In experiments on GeSe (orthorhombic, Pnma) at ambient pressure, the density is 5.52 g/cm³. r2SCAN+rVV10 predicts that orthorhombic GeSe (at 2 gigapascals) has a D_calc of 5.643 g/cm^3, an average nearest-neighbor distance ⟨d_NN⟩ of 2.550 Å and a closest interatomic contact involving germanium of 2.550 Å. r2SCAN meta-GGA predicts that ZrTiW2C3 in Cm, #8 has a D_calc of 10.55 g/cm^3, an average nearest-neighbor distance ⟨d_NN⟩ of 2.119 Å, an a-axis length of 10.47 Å, a unit-cell edge length b of 3.134 Å, a unit-cell parameter c of 5.361 Å and an angle between the a and c axes of the conventional cell of 103.8 deg.